First-principles data

Within r²SCAN0, ordered CsNaSe0.5Te0.5 (P4mm) is found to have a computed E_g of 3.83 eV.

Within HSEsol, MgCd3SeTe3 (P3m1) (+1.5% uniaxial strain along [11-20], other dimensions held) is found to have a computed E_g of 1.32 eV.

Within HSE06, LiNbO3-type MgSiO3 is found to have a computed E_g of 7.59 eV. Experimentally, MgSiO3 (enstatite, Pbca) has a band gap of 8.8 eV (300 K, normal-incidence specular reflectance).

Within DD-RSH-CAM, ordered Cd0.2Zn0.8Te (P3m1) is found to have a computed E_g of 2.17 eV.